DFT results

crystal; symmetry; case; theory; remark; result; experiment
ilmenite-type MgTiO₃; -; Hf replacing Ti, doped with 7.14% hafnium; PBEsol; -; "calculated largest gap near E_F 3.608 eV; calculated ε(lowest unoccupied) − ε(highest occupied) 3.608 eV"; undoped MgTiO3 (geikielite, R-3): band gap 3.7 eV
TiNi₉Si₂; P4/mmm; -; r2SCAN; -; "lattice parameter a 3.512 angstrom; unit-cell parameter c 10.43 angstrom"; -
lacunar spinel V₄GeSe₈; -; (001) slab, 15.1 Å slab; BLYP; -; "N(E) within ~0.2 eV of E_F 0.345 states/eV per atom; spin polarization P close to the Fermi level -47.13 %; largest on-site spin moment 1.257 μ_B"; -
WSi₅C₅N; P1; near pair; HSE06; -; N(E) within ~0.4 eV of E_F 0.317 states/eV per atom; -
3R-AgAlO₂; -; -; HISS; -; 50th-percentile optical transition energy 7.371 eV; -
TaVFe₄; F4̄3m; Ni replacing Fe, sublattice concentration 1/16; r2SCAN; doubtful; net spin magnetic moment per cell 37.91 μ_B; -
NbRu₃; -; film with its surfaces parallel to the (0001) planes, about 9 Å thick, with cobalt in place of the outermost ruthenium; r2SCAN; doubtful; N(E) within ~0.2 eV of E_F 0.690 states/eV per atom; -
Cs₂CaCl₂I₂; I4/mmm; (100) slab, 10.8 Å slab; r2SCAN+D4; -; surface formation energy 0.24 J m-2; -